DFT results

amorphous In-Ga-Zn oxide (In:Ga:Zn = 3:1:2), In atom (bonded to 5 O; to 6 O without the defect; 2.56 Å from the defect) at an O vacancy (charge +2; the missing O was bonded to 3 In and 1 Zn; nearest metals In at 2.4 Å, In at 2.5 Å, In at 2.6 Å, Zn at 2.8 Å and In at 3.5 Å); r2SCAN meta-GGA (remark: not checked against measurements; a learned potential made the glass; without the cell's charged background, about 0.2 eV higher per unit of positive charge; with the core hole its sign may differ); initial-state In 1s binding-energy shift (relative to its element's mean in the defect-free film) 0.02 eV; initial-state In 1s binding-energy shift (relative to the same atom without the defect) 0.50 eV
a-InGaZnO (In:Ga:Zn = 5:1:3), In atom (with a share of the trapped electrons; neighbours O at 2.13, 2.23, 2.29, 2.31 and 2.50 Å; nearest metal In at 2.98 Å; 1.99 Å from the defect) at an O vacancy (charge 0; the missing O was bonded to 2 In, 1 Ga and 1 Zn; nearest metals In at 1.6 Å, In at 2.0 Å, Zn at 2.5 Å, Ga at 2.8 Å and Zn at 3.6 Å); r2SCAN meta-GGA (remark: not checked against measurements; a learned potential made the glass; with the core hole its sign may differ); initial-state In 1s binding-energy shift (relative to its element's mean in the defect-free film) 0.55 eV; initial-state In 1s binding-energy shift (relative to the same atom without the defect) 0.17 eV
a-InGaZnO (In:Ga:Zn = 2:1:1), In atom (bonded to 5 O and 1 H; to 6 O without the defect; 2.29 Å from the defect) at an O vacancy holding one H (charge +1; as H on metal; the missing O was bonded to 3 In and 1 Zn; nearest metals In at 1.9 Å, In at 2.2 Å, In at 2.3 Å, Ga at 3.5 Å and Zn at 3.5 Å); r2SCAN meta-GGA (remark: not checked against measurements; a learned potential made the glass; includes a lasting rearrangement of the glass; without the cell's charged background, about 0.2 eV higher per unit of positive charge; with the core hole its sign may differ); initial-state In 1s binding-energy shift (relative to its element's mean in the defect-free film) 0.49 eV; initial-state In 1s binding-energy shift (relative to the same atom without the defect) 0.35 eV
InGaZnO4 in the amorphous phase, In atom (bonded to 5 O; 3.13 Å from the defect) at interstitial H (charge -1; as H on metal; nearest metals In at 1.7 Å, Ga at 2.4 Å, In at 2.6 Å, In at 3.1 Å and In at 3.2 Å); r2SCAN meta-GGA (remark: not checked against measurements; a learned potential made the glass; usually not the lowest form at this charge; without the cell's charged background, about 0.2 eV higher per unit of positive charge; with the core hole its sign may differ); initial-state In 1s binding-energy shift (relative to its element's mean in the defect-free film) 0.23 eV; initial-state In 1s binding-energy shift (relative to the same atom without the defect) -0.24 eV
a-InGaZnO (In:Ga:Zn = 5:1:6), In atom (bonded to 5 O; to 6 O without the defect; 2.66 Å from the defect) at interstitial H (charge +1; as a hydroxyl; nearest metals In at 2.5 Å, In at 2.7 Å, In at 2.7 Å, Zn at 2.8 Å and Zn at 3.0 Å); r2SCAN meta-GGA (remark: not checked against measurements; a learned potential made the glass; without the cell's charged background, about 0.2 eV higher per unit of positive charge; with the core hole its sign may differ); initial-state In 1s binding-energy shift (relative to its element's mean in the defect-free film) 0.26 eV; initial-state In 1s binding-energy shift (relative to the same atom without the defect) 0.17 eV
amorphous In-Ga mixed oxide with a molar In-to-Ga ratio of 3:1, In atom (bonded to 6 O; 3.73 Å from the defect) at an O vacancy holding one H (charge -1; as H on metal; the missing O was bonded to 2 In and 2 Ga; nearest metals Ga at 2.0 Å, In at 2.2 Å, In at 2.4 Å, Ga at 2.5 Å and Ga at 3.3 Å); r2SCAN meta-GGA (remark: not checked against measurements; a learned potential made the glass; it may ionize in a larger cell; metals trap two of the electrons, and in HSE06 such forms are almost never as stable as charge +1; includes a lasting rearrangement of the glass; without the cell's charged background, about 0.2 eV higher per unit of positive charge; with the core hole its sign may differ); initial-state In 1s binding-energy shift (relative to its element's mean in the defect-free film) -0.48 eV; initial-state In 1s binding-energy shift (relative to the same atom without the defect) -0.14 eV
amorphous In-Ga-Zn oxide (In:Ga:Zn = 10:1:1), In atom (bonded to 5 O and 1 H; to 5 O without the defect; 1.98 Å from the defect) at interstitial H (charge -1; as H on metal; nearest metals In at 1.9 Å, In at 2.0 Å, Ga at 2.8 Å, Ga at 3.0 Å and In at 3.1 Å); r2SCAN meta-GGA (remark: not checked against measurements; a learned potential made the glass; usually not the lowest form at this charge; without the cell's charged background, about 0.2 eV higher per unit of positive charge; with the core hole its sign may differ); initial-state In 1s binding-energy shift (relative to its element's mean in the defect-free film) 0.05 eV; initial-state In 1s binding-energy shift (relative to the same atom without the defect) -0.07 eV
amorphous In-Ga-Zn oxide (In:Ga:Zn = 3:1:1), In atom (bonded to 5 O; 3.71 Å from the defect) at an O vacancy holding one H (charge -1; as H on metal; the missing O was bonded to 2 In and 1 Zn; nearest metals Ga at 1.1 Å, Zn at 1.8 Å, Zn at 2.0 Å, In at 3.3 Å and Zn at 3.4 Å); r2SCAN meta-GGA (remark: not checked against measurements; a learned potential made the glass; it may ionize in a larger cell; metals trap two of the electrons, and in HSE06 such forms are almost never as stable as charge +1; without the cell's charged background, about 0.2 eV higher per unit of positive charge; with the core hole its sign may differ); initial-state In 1s binding-energy shift (relative to its element's mean in the defect-free film) 0.31 eV; initial-state In 1s binding-energy shift (relative to the same atom without the defect) 0.03 eV
amorphous In-Ga mixed oxide with a molar In-to-Ga ratio of 1:1, In atom (neighbours O at 2.01, 2.11, 2.14, 2.16, 2.29 and 2.45 Å; nearest metal Ga at 3.10 Å; 2.45 Å from the defect) at an O vacancy (charge +2; the missing O was bonded to 1 In and 2 Ga; nearest metals Ga at 1.9 Å, In at 2.5 Å, Ga at 2.7 Å, In at 3.4 Å and Ga at 3.5 Å); r2SCAN meta-GGA (remark: not checked against measurements; a learned potential made the glass; includes a lasting rearrangement of the glass; without the cell's charged background, about 0.2 eV higher per unit of positive charge; with the core hole its sign may differ); initial-state In 1s binding-energy shift (relative to its element's mean in the defect-free film) 0.14 eV; initial-state In 1s binding-energy shift (relative to the same atom without the defect) 0.46 eV
amorphous In-Zn oxide (In:Zn = 1:5), In atom (bonded to 6 O; 3.82 Å from the defect) at an O vacancy (charge 0; the missing O was bonded to 3 In; nearest metals In at 1.8 Å, In at 1.9 Å, In at 2.3 Å, Zn at 3.1 Å and Zn at 3.2 Å); r2SCAN meta-GGA (remark: not checked against measurements; a learned potential made the glass; with the core hole its sign may differ); initial-state In 1s binding-energy shift (relative to its element's mean in the defect-free film) -0.22 eV; initial-state In 1s binding-energy shift (relative to the same atom without the defect) 0.05 eV
a-InGaZnO (In:Ga:Zn = 2:2:1), In atom (bonded to 6 O; to 5 O without the defect; 3.05 Å from the defect) at interstitial H (charge -1; as a hydroxyl; nearest metals In at 2.6 Å, In at 2.8 Å, In at 2.9 Å, Ga at 3.0 Å and In at 3.1 Å); r2SCAN meta-GGA (remark: not checked against measurements; a learned potential made the glass; the structure isn't a minimum in HSE06; metals trap two of the electrons, and in HSE06 such forms are almost never as stable as charge +1; includes a lasting rearrangement of the glass; without the cell's charged background, about 0.2 eV higher per unit of positive charge; with the core hole its sign may differ); initial-state In 1s binding-energy shift (relative to its element's mean in the defect-free film) 0.24 eV; initial-state In 1s binding-energy shift (relative to the same atom without the defect) -0.03 eV
a-InGaZnO (In:Ga:Zn = 2:1:2), In atom (bonded to 5 O; 3.95 Å from the defect) at an O vacancy (charge +2; the missing O was bonded to 2 In and 1 Zn; nearest metals In at 2.3 Å, In at 2.4 Å, Zn at 2.8 Å, In at 2.8 Å and In at 3.1 Å); r2SCAN meta-GGA (remark: not checked against measurements; a learned potential made the glass; without the cell's charged background, about 0.2 eV higher per unit of positive charge; with the core hole its sign may differ); initial-state In 1s binding-energy shift (relative to its element's mean in the defect-free film) 0.30 eV; initial-state In 1s binding-energy shift (relative to the same atom without the defect) 0.23 eV
a-InGaZnO (In:Ga:Zn = 4:1:1), In atom (bonded to 5 O; to 6 O without the defect; 2.33 Å from the defect) at an O vacancy (charge +2; the missing O was bonded to 3 In and 1 Ga; nearest metals In at 2.2 Å, In at 2.3 Å, In at 2.4 Å, Ga at 2.4 Å and In at 3.1 Å); r2SCAN meta-GGA (remark: not checked against measurements; a learned potential made the glass; without the cell's charged background, about 0.2 eV higher per unit of positive charge; with the core hole its sign may differ); initial-state In 1s binding-energy shift (relative to its element's mean in the defect-free film) 0.30 eV; initial-state In 1s binding-energy shift (relative to the same atom without the defect) 0.42 eV
amorphous In-Ga-Zn oxide (In:Ga:Zn = 1:2:1), In atom (bonded to 5 O; 3.66 Å from the defect) at an O vacancy holding one H (charge +1; as H on metal; the missing O was bonded to 1 In, 2 Ga and 1 Zn; nearest metals Ga at 1.8 Å, In at 2.0 Å, Ga at 2.5 Å, Zn at 2.6 Å and Ga at 3.7 Å); r2SCAN meta-GGA (remark: not checked against measurements; a learned potential made the glass; without the cell's charged background, about 0.2 eV higher per unit of positive charge; with the core hole its sign may differ); initial-state In 1s binding-energy shift (relative to its element's mean in the defect-free film) 0.07 eV; initial-state In 1s binding-energy shift (relative to the same atom without the defect) 0.05 eV
amorphous In2O3, In atom (bonded to 6 O; 3.68 Å from the defect) at interstitial H (charge -1; as a hydroxyl; nearest metals In at 2.6 Å, In at 2.7 Å, In at 3.0 Å, In at 3.1 Å and In at 3.2 Å); r2SCAN meta-GGA (remark: not checked against measurements; a learned potential made the glass; it may ionize in a larger cell; metals trap two of the electrons, and in HSE06 such forms are almost never as stable as charge +1; includes a lasting rearrangement of the glass; without the cell's charged background, about 0.2 eV higher per unit of positive charge; with the core hole its sign may differ); initial-state In 1s binding-energy shift (relative to its element's mean in the defect-free film) 0.21 eV; initial-state In 1s binding-energy shift (relative to the same atom without the defect) 0.06 eV
amorphous In-Ga mixed oxide with a molar In-to-Ga ratio of 1:5, In atom (bonded to 6 O; 3.06 Å from the defect) at interstitial H (charge -1; as H on metal; nearest metals Ga at 1.7 Å, In at 2.3 Å, Ga at 2.5 Å, In at 2.8 Å and In at 3.1 Å); r2SCAN meta-GGA (remark: not checked against measurements; a learned potential made the glass; usually not the lowest form at this charge; without the cell's charged background, about 0.2 eV higher per unit of positive charge; with the core hole its sign may differ); initial-state In 1s binding-energy shift (relative to its element's mean in the defect-free film) -0.09 eV; initial-state In 1s binding-energy shift (relative to the same atom without the defect) -0.04 eV